Computed values

We ran r²SCAN+rVV10 on rescaled rev-vdW-DF2 geometries on Cl_Mo defect 1.2 Å beneath the Si-terminated hexagonal MoSi2(10-11) surface (relaxed Cl position: off-site) (remark: the same calculation in rev-vdW-DF2 missed its lab check on pure metals; metastable, as the impurity lies lower away from the site) and found that its substitution energy (Cl taken from gaseous HCl minus ½ H2, Mo returned to solid Mo) is 1.54 eV.
When Si in place of one Ti atom 1.8 Å below the Si-terminated C54-TiSi2(111) surface (cell edges a₀ < b₀ < c₀, Si sits off the site in the optimized structure) is calculated with r²SCAN+rVV10 on rescaled rev-vdW-DF2 geometries (remark: the same calculation in rev-vdW-DF2 missed its lab check on pure metals; the clean surface is partly reconstructed), the substitution energy (Si taken from solid Si, Ti returned to solid Ti) is 3.87 eV and the segregation energy (from the like site 4.7 Å deep, negative if this site is favored) is -0.58 eV.